single Cu adatom on the Cu(100) surface by transition-state theory on r2SCAN+rVV10 (remark: this method missed its lab check on barriers) => adatom hop rate per path along the easy diffusion direction at 25 °C 110 s⁻¹, adatom hop rate per path along the easy diffusion direction at 100 °C 14000 s⁻¹, adatom hop rate per path along the easy diffusion direction at 250 °C 3.6e+06 s⁻¹, adatom hop rate per path along the easy diffusion direction at 400 °C 7.9e+07 s⁻¹
B-substituted GaN in the layered hexagonal phase, kept flat, with B at 16.7% cation-site occupancy, epitaxial constraint: wurtzite-phase (0001), biaxial strain -3%, single quasirandom configuration, Ga40B8N48 by DFT (LDA) (remark: not checked against measurements) => a 2.957 angstrom, cell parameter c 5.917 angstrom
SiF–NiSi(010) adsorption system (nickel/silicon surface termination, Miller indices in the b < a < c setting) by RPBE//rev-vdW-DF2 (remark: the same calculation in rev-vdW-DF2 missed its lab check) => formation energy relative to HF(g), SiH4(g) and H2(g) -1.69 eV
beta-gallium sesquioxide [C2/m, #12], iron at the gallium position, charge 0, spin 5/2, on the Ga site with 6 O at a mean 2.00 Å, about Cs symmetry, nucleus: O with 3 Ga at 1.86 to 2.07 Å and 1 Fe at 2.12 Å, 2.12 Å from the atom with the most spin, mean of 2 alike by hybrid DFT (HSE06) => isotropic ¹⁷O HFCC -9.30 MHz, electron–nuclear dipolar coupling constant T for ¹⁷O (A∥ = A_iso + 2T) -2.61 MHz, quadrupolar coupling constant χ of oxygen-17 -2.62 MHz, electric field gradient asymmetry parameter 0.42, net unpaired spin inside the atomic Voronoi polyhedron 0.071 electrons, site-projected net spin of s character (PAW sphere) 0.006 electrons
m-hafnium(IV) oxide, scandium at the hafnium position neighboring hydrogen in an interstitial position, net spin moment: 1 μB for charge -1, 0 μB for charge -2 by r2SCAN + one-dimensional multiphonon theory with HSE06 coupling (remark: one charge is never the lowest (negative U); the pair isn't bound at some charges; one vibration describes it poorly; the host also self-traps holes; other routes probably dominate; such values missed their lab check badly, and real capture can be far faster) => hole capture cross section by direct multiphonon emission at 300 K for the defect in charge state -2 5.9e-16 cm²
an extra Cd atom in fluorosilicate glass (SiOF) with 7% F, charge +1, Fermi level at mid-gap, mean over cells' lowest sites by r2SCAN+rVV10 on r2SCAN geometries (remark: not checked against measurements; the glass is a bond-switching model) => solution energy with bulk cadmium as the reference state 1.57 eV, formation energy with μ_Cd set to the energy of an isolated Cd atom 0.24 eV
Rh2Si [Pnma], Cl on Si's site by DFT (r2SCAN) => relaxation volume in a 192-site supercell 4.6 Å3, shortest defect–Rh distance 2.33 angstrom, Cl defect-atom offset from the site center, Δr 0.07 angstrom, Bader charge on the Cl point-defect atom -0.45 e
delta-Ni2Al3, DFT-r2SCAN optimised crystal structure by DFT (r2SCAN) => average Fermi velocity 8.38 ×10⁵ m/s
Pb at the Σ9 symmetric tilt grain boundary with [1-10] tilt axis and (221) habit plane in fcc Al, solute replacing Al at 1.8 Å from the GB plane, coverage of 1 atom per 0.96 nm² by DFT (r2SCAN) (remark: this method missed its lab check) => segregation energy relative to a substitutional site in bulk Al (negative = favorable segregation) -0.64 eV
dissociation of adsorbed cyclo[CH2CH2CH2CH2CH] into cyclo[CH2CH2CH2CHCH]* and H* on Mo(111) by RPBE//rev-vdW-DF2 => Ea from the adsorbed reactant 0.33 eV
bare Co(0001) surface, surface Co atom (bonded to H and 9 Co, and to Si of the adsorbate; 0.1 Å above the adsorbate-free surface's top heavy atom; one of 2 alike) beside reacted SiH2Cl2 (split into Cl2Si (on Co) and 2 × H (on Co)), coverage = 1.19/nm2 by RPBE ΔSCF on r2SCAN+rVV10 geometries (remark: its lab check passed, but had no case like this; other products may be lower; about the mean of a spin-split line) => XPS chemical shift of Co 2p3/2 from the substrate component 0.04 eV
otherwise H-passivated 4H-SiC(000-1) surface with bilayer-high steps, reaction N2(g) → N2* (addition to dangling bonds; one N atom bonds to each site) at an atom of a step's edge and a top atom bonded to it (bare Si and bare C), 2.62 nm² slab cell by transition-state theory on RPBE//r2SCAN+rVV10 (remark: r2SCAN+rVV10 missed its lab check on barriers) => log10 of the gas-surface reaction rate in s⁻¹ per free site at a reactant gas pressure of 1 Torr and 1100 °C -3.5, log10 of the gas-surface reaction rate in s⁻¹ per free site at a reactant gas pressure of 1 Torr and 1350 °C -2.6, log10 of the gas-surface reaction rate in s⁻¹ per free site at a reactant gas pressure of 1 Torr and 1600 °C -1.9
amorphous InGaZnO4 cooled from the melt at 270 K/ps, O atom (bonded to 1 In, 2 Ga and 1 Zn at 1.87 to 2.32 Å), pristine, quenched model 6 by HSE06 on r2SCAN geometries (remark: such values missed their lab check; a learned potential made the glass) => oxygen-17 quadrupolar coupling C_Q -3.70 MHz
elemental silicon [Fd-3m, #227], silicon recoil atom, 144-atom simulation box at 0 K, one trajectory at recoil energy 14.3 eV, 4 bonded Si neighbours, knock-on along [-0.6 1 -0.49] at 18° to the direction towards one of them, Si atom 2.2 Å forward along the recoil axis and 0.7 Å off it by HSE06 on r2SCAN geometries (remark: not checked against measurements) => trajectory maximum of E_pot − E_pot(perfect crystal) 12.12 eV
fluorite-type cobalt disilicide, palladium at the cobalt position neighboring a cobalt vacancy, in the lowest-energy configuration along its migration path by DFT-PBEsol (remark: not checked against measurements) => lowest principal value of the force dipole tensor (positive when it dilates the crystal) 2.6 eV, second-largest principal component of the elastic dipole tensor (positive if the defect expands the lattice) 4.2 eV, elastic dipole tensor, max. principal value (> 0 for expansion) 4.6 eV
hydroxylated α-Al2O3(1-102), with 4.1 terminal OH and 4.1 bridging OH per nm², Cl atom (in Cl3Hf; bonded to Hf, and to Al of the surface; accepting an H bond from O; one of 2 alike) of the adsorbed product of the step O-H* + HfCl4 → O-HfCl3* + HCl, coverage 0.82 per nm² by r2SCAN on r2SCAN+rVV10 geometries (remark: the product may have lower forms) => Q_Bader of Cl (ground state) -0.71 e, net Bader charge of the core-ionized chlorine atom, core-hole charge included 0.01 e, number of electrons gained by the adsorbate on core-hole formation from Bader analysis, which overestimates the charge transfer 0.19, range of initial-state Cl 2p3/2 core-level shifts among like atoms (max − min) 0.10 eV
reaction CHOH* → CH* + OH* on Ir(111) precovered with 7.8 CH per nm², simulation cell of 1.03 nm² in the surface plane by harmonic transition-state theory on optB88-vdW//rev-vdW-DF2 (remark: the same calculation in rev-vdW-DF2 missed its lab check on clean surfaces' barriers) => log10 kf(200 °C) in s⁻¹ 4.8, log10 kf(300 °C) in s⁻¹ 6.1, log10 kf(400 °C) in s⁻¹ 7.1, base-10 logarithm of the per-site reverse rate constant in s⁻¹ at 300 °C and unit coverages 6.2
hydroxylated monoclinic ZrO2(-111), with 4.5 bridging OH per nm², MoO2Cl2 adsorbed on a full inhibitor layer of trimethoxy(propyl)silane (bound by Si(nPr)(OMe)3 + H* → SiC5H13O2* + CH4O; 2.3 per nm²), less one molecule per cell,, 1.33 nm² cell, gas at 10 Pa by transition-state theory on rev-vdW-DF2//r2SCAN+rVV10 (remark: not checked against measurements; with estimated vibrations) => log₁₀ of the equilibrium fractional surface coverage of the undissociated molecule at 400 °C, reactions excluded -0.1
orthorhombic ScRuSi by DFT (r2SCAN) (remark: not checked against measurements) => ρ₀λ product along a (constant mean free path approximation) 24.1 ×10⁻¹⁶ Ω m², ρ₀λ product along b (constant mean free path approximation) 9.76 ×10⁻¹⁶ Ω m², ρ₀λ product along c (constant mean free path approximation) 13.0 ×10⁻¹⁶ Ω m², direction-averaged ρ₀λ product (constant mean free path approximation) 13.6 ×10⁻¹⁶ Ω m²
gas-phase reaction CH3C(O)CHCO → CH3C(CH)O + CO by optB88-vdW//PBE0-D3(BJ) (remark: not checked against measurements; a ground state's spin is unsure) => enthalpy of reaction at 298 K 336.8 kJ/mol
a parallel bilayer of ZrS2 on H-MoTe2 midway between AbA BcA and AbA CaB stacking, sites lettered from the bottom, anions in capitals, strained to a common lattice by rev-vdW-DF2 in Quantum ESPRESSO on VASP's geometries (remark: not checked against measurements; rough, as the gap is nearly or fully closed; sensitive to the choice of valence shells) => stacking energy referenced to AbA BcA 29.47 meV per unit cell
wurtzite GaN [P63mc], Cr on Ga's site, net spin 2 μB at charge +1 and 3 μB at charge 0 by HISS (remark: this method missed its lab check) => (+1/0) donor level above the valence band 2.00 eV, (+1/0) donor level below the conduction band 2.06 eV
silanol-terminated α-cristobalite SiO2(101) (4.9 single silanols/nm²) with 0.6 OH/nm² replaced by F, lateral cell area of 1.63 nm² by r2SCAN+rVV10 => Q_Bader (mean) of added F bound to 1 Si -0.87 e, mean F-Si bond length for added F bonded to 1 Si 1.581 angstrom
anatase TiO2 supercell of 16 formula units with 1 Sc and 1 V substituting for Ti, space group P1, fully optimized lattice, most stable atomic arrangement found, axes referred to ideal anatase with a ≤ b by DFT (LDA) (remark: the same calculation in PBEsol on the r2SCAN+rVV10 structure missed its lab check) => high-frequency dielectric constant along a 6.82, b-axis optical permittivity 6.66, ε∞ along c 6.25